r2SCAN meta-GGA predicts that Ba2LaReO6 (Fm-3m, #225) has an interband ε2 at 3 eV of 0.48 and an interband ε2 at 5 eV of 4.7.
r2SCAN meta-GGA predicts that BaSrPd2Al4 (Amm2) has a volume of 23.7 Å3/atom.
r2SCAN meta-GGA predicts that CaPdPtGe2 (P4/nmm) has an average volume of calcium atoms by Bader partitioning of 13.8 Å3, an average volume of palladium atoms by Bader partitioning of 20.8 Å3, an average volume of platinum atoms by Bader partitioning of 25.3 Å3 and an average volume of germanium atoms by Bader partitioning of 17.1 Å3.
r2SCAN meta-GGA predicts that ErMn4Al8 (I4/mmm) has an elastic stiffness constant C11 of 242 GPa, an elastic stiffness constant C12 of 29.4 GPa, an elastic stiffness constant C13 of 33.4 GPa, an elastic stiffness constant C33 of 203 GPa, an elastic stiffness constant C44 of 77.2 GPa and an elastic stiffness constant C66 of 74.6 GPa.